Computed values

ZnAl2O4 spinel (space group Fd-3m), +3% biaxial strain in the (001) plane, other dimensions held by DFT (PBE) => average electron effective mass 0.31 mₑ
orthorhombic ordered Mg0.375Zn0.625O (space group No. 44), under biaxial strain of +1.5% in the (010) plane by DFT (LDA) => average electron effective mass 0.22 mₑ
rhombohedral AlGa4InP6 (space group No. 146) by DFT (LDA) => average electron effective mass 0.14 mₑ
cubic N2O6Zn (space group No. 205), +3% axial strain in the [111] direction by DFT (PBEsol) => average electron effective mass 5.48 mₑ
zinc-blende aluminum arsenide (space group No. 216), pressurized to 3 GPa by DFT (PBEsol) => average electron effective mass 0.30 mₑ [observed: AlAs (F-43m) at ambient pressure: electron mass 0.71 m_e (density-of-states, X minimum)]
tetragonal ordered Mo0.5W0.5O3 (space group No. 99), -3.6% strain along [110], no Poisson relaxation by DFT (PBE) (remark: doubtful: the cells may differ in a second way, such as a distortion that only some of them made, so their differences needn't come from the stated change) => average electron effective mass 0.35 mₑ
GaTe, sheet, -0.75% biaxial strain in its plane by rev-vdW-DF2 => average electron effective mass 0.28 mₑ
tetragonal ordered Hf0.25Zr0.75O2 (space group No. 121), pressurized to 3 GPa by rVV10 => average electron effective mass 0.81 mₑ
tetragonal CaO6PbTi2 (space group No. 99), +2.4% axial strain in the [110] direction by GLLB-SC (remark: doubtful) => average electron effective mass 0.90 mₑ
cubic perovskite YAlO3 (space group Pm-3m) by DFT (PBE) => average electron effective mass 0.45 mₑ
ZrSn4S8Se2 (space group P3m1), +1% biaxial strain in the (0001) plane by DFT (LDA) => average electron effective mass 0.53 mₑ
monoclinic BIn3N4 (space group No. 6) by DFT (PBE) (remark: doubtful: the gap is so narrow that the bands may be inverted) => average electron effective mass 0.07 mₑ
zinc-blende silicon carbide by DFT (PBEsol) => average electron effective mass 0.29 mₑ [observed: electron mass 0.31 m_e (zincblende)]
SbFeO3 (space group R3c) by DFT (PBEsol) (remark: doubtful) => average electron effective mass 6.67 mₑ
YScAl4N6 (space group Cm), +1.5% biaxial strain in the (001) plane, other dimensions held by DFT (r2SCAN) => average electron effective mass 0.46 mₑ
tetragonal ordered Mg0.8Zn0.2O (space group No. 87), under biaxial strain of -1% in the (001) plane by DFT (PBEsol) => average electron effective mass 0.33 mₑ
rhombohedral ordered In0.4Ga0.4Al0.2P (space group No. 160) by DFT (PBE) => average electron effective mass 0.09 mₑ
orthorhombic BiCl2CuS (space group No. 63) by vdW-DF-cx => average electron effective mass 0.43 mₑ
trigonal BiCaMg2P (space group No. 156) by DFT (PBEsol) (remark: doubtful) => average electron effective mass 0.36 mₑ
defect chalcopyrite cadmium indium telluride, +1.6% strain along [001], no Poisson relaxation by DFT (LDA) => average electron effective mass 0.08 mₑ [observed: unstrained CdIn2Te4 (I-4): electron mass 0.15 m_e (approximate, nearly independent of composition across the CdIn2Se4-CdIn2Te4 alloys, thermoelectric power)]
orthorhombic Ta2O5 (tantala) (space group No. 25), +1% axial strain in the [001] direction by vdW-DF-C09 => average electron effective mass 0.56 mₑ
ScSbSe2Te (space group R3m) by PBE+D3(BJ) => average electron effective mass 1.35 mₑ
AgCuS (space group Pnma), +0.5% uniaxial strain along [010] by DFT (PBE) (remark: doubtful) => average electron effective mass 0.98 mₑ
orthorhombic ordered Zn0.8Hg0.2Te (space group No. 44) by GLLB-SC => average electron effective mass 0.07 mₑ
YLuO3 (space group R32) by vdW-DF-cx => average electron effective mass 0.43 mₑ
rhombohedral Li2NbO6V (space group No. 146) by PW91 (remark: doubtful) => average electron effective mass 3.42 mₑ
B2 cesium iodide by DFT (PBEsol) => average electron effective mass 0.28 mₑ [observed: electron mass 0.42 m_e (CsCl type, band mass, not polaron mass)]
monoclinic ordered CuAlSe1.5Te0.5 (space group No. 5), -0.8% axial strain in the [100] direction by DFT (PBEsol) => average electron effective mass 0.12 mₑ
monoclinic Ag3VO4 (silver orthovanadate) (space group No. 15), under biaxial strain of -2.25% in the (001) plane by DFT (LDA) => average electron effective mass 1.23 mₑ
monoclinic ordered Hf0.75Zr0.25S1.25Se0.75 (space group No. 6), +4.5% axial strain in the [100] direction by DFT (LDA) => average electron effective mass 0.45 mₑ
orthorhombic HfLaNO2 (space group No. 51) by DFT (PBEsol) => average electron effective mass 0.51 mₑ
LuMgAlC2 (space group P-4m2), on the lattice of LuCdAlC2 by DFT (PBE) => average electron effective mass 0.29 mₑ